First-principles data

| Crystal | Symmetry | Case | Functional | Energy of formation [eV] |
|---|---|---|---|---|
| NaO2Br | P2_1/c, No. 14 | neutral Br vacancy, pure-element reservoirs, 32-atom supercell | DFT-PBEsol | 0.69 |